First-principles data

crystal; symmetry; system; measured; method; remark; surface energy [J/m²]
rhombohedral GaBAsSb; #160; (11-20)-oriented surface, 7.7 Å thick film; -; PET-MAD-S 1.6 (machine-learned potential); -; 0.82
corundum-type In2O3; #167; (10-11)-oriented surface, 6.9 Å thick film; -; PET-OMat-S+D3(BJ) (machine-learned potential); -; 1.11
rhombohedral lead germanide (PbGe); #166; (11-20)-oriented surface, 5.1 Å thick film; -; DFT (PBE); doubtful: it includes the strain energy of another functional's geometry; 0.29
W2Mo; Cmmm; (010) surface, 14.3 Å film; -; DFT (r2SCAN); doubtful: it includes the strain energy of another functional's geometry; 3.98
tetragonal ordered Zr0.5Ti0.5O2; #88; (001)-oriented surface, 10.4 Å thick film; -; SevenNet-0 (machine-learned potential); -; 0.78
rhombohedral ZrTaCN; #160; (11-20)-oriented surface, 4.8 Å thick film; -; MS2; doubtful: it includes the strain energy of another functional's geometry; 3.18
rock-salt CdS; Fm-3m; (110) surface, 17.2 Å film; -; DFT (PBE); doubtful: it includes the strain energy of another functional's geometry; 0.57
monoclinic intermetallic Ta2W2Mo; #8; (010)-oriented surface, 4.5 Å thick film; -; r2SCAN+rVV10; doubtful: it includes the strain energy of another functional's geometry; 3.36
cubic Ta; #229; (111)-oriented surface, 4.7 Å thick film; Ta (Im-3m): mean surface energy 2.5 J/m² (at the melting point); DFT (PBEsol); -; 3.03
m-HfO2; -; (001)-oriented surface, 13.2 Å thick film; -; DFT (PBE); -; 1.38
trigonal ordered Mg0.5Cd0.5S0.5Se0.5; #156; (11-20)-oriented surface, 6.3 Å thick film; -; DFT (PBEsol); -; 0.45
Cu2GaBi; P-6m2; (11-20) surface, 8.1 Å film; -; DFT (PBEsol); -; 0.82
MgZn3O4; Cm; (010) surface, 4.9 Å film; -; DFT (PBE); -; 1.03
fluorite-type Al2Cu; -; (110)-oriented surface, 10.1 Å thick film; -; SevenNet-l3i5 (machine-learned potential); -; 1.21
rhombohedral intermetallic NiAl6; #166; (11-20)-oriented surface, 5.6 Å thick film; -; DFT (r2SCAN); doubtful: it includes the strain energy of another functional's geometry; 1.22
orthorhombic palladium nickel germanide (PdNiGe2); #31; (100)-oriented surface, 7.0 Å thick film; -; DFT (PBEsol); -; 1.48
α-Bi2Pd; C2/m; (001) surface, 22.4 Å film; -; DFT (r2SCAN); doubtful: it includes the strain energy of another functional's geometry; 0.42
ZrO2; C2/m; (100) surface, 6.3 Å film; ZrO2 (amorphous): mean surface energy 0.7 J/m² (surface enthalpy, derived from calorimetric data); rigid-ion Morse (force field); doubtful; 1.37
hexagonal yttrium gold germanide (YAuGe); #186; (11-20)-oriented surface, 6.7 Å thick film; -; PET-OMat-S (machine-learned potential); -; 1.14
rhombohedral Ti4C3N; #166; (11-20)-oriented surface, 4.5 Å thick film; -; PET-OMAD-S (machine-learned potential); -; 3.90
L12 MgAg3; Pm-3m; (111) surface, 7.1 Å film; -; DFT (LDA); doubtful: it includes the strain energy of another functional's geometry; 1.14
trigonal indium gallium aluminum antimonide (InGaAlSb3); #156; (11-20)-oriented surface, 6.6 Å thick film; -; DFT (PBEsol); -; 0.54
LiInO2; I41/amd; (100) surface, 6.5 Å film; -; PBE+rVV10L; doubtful: it includes the strain energy of another functional's geometry; 0.82
rock-salt HfC; Fm-3m; (001) surface, 7.0 Å film; HfC (phase not stated): mean surface energy 2.13 J/m² (1723 K, multiphase equilibrium); DFT (PBE); -; 1.76
monoclinic silver copper oxide (AgCuO2); #12; (010)-oriented surface, 5.7 Å thick film; -; DFT (LDA); doubtful: it includes the strain energy of another functional's geometry; 1.32
tetragonal barium lanthanum gallium oxide (BaLaGaO4); #107; (100)-oriented surface, 7.9 Å thick film; -; CHGNet 0.3.0 (machine-learned potential); -; 0.63
TaWMo; Fmm2; (110) surface, 6.6 Å film; -; EAM (force field); -; 2.63
Hg; P6/mmm; (11-20) surface, 14.0 Å film; -; DFT (PBE); -; 0.10
trigonal intermetallic AgPd2AuSn2; #164; (10-10)-oriented surface, 4.0 Å thick film; -; DFT (LDA); doubtful: it includes the strain energy of another functional's geometry; 1.23
WC-type NbN; P-6m2; (11-20) surface, 5.9 Å film; -; DFT (PBE); -; 2.82
ScVSi2; Pmn21; (100) surface, 3.6 Å film; -; DFT (PBE); -; 1.68
monoclinic ordered Ga0.75Al0.25N; #8; (010)-oriented surface, 4.8 Å thick film; -; DFT (r2SCAN); doubtful: it includes the strain energy of another functional's geometry; 2.22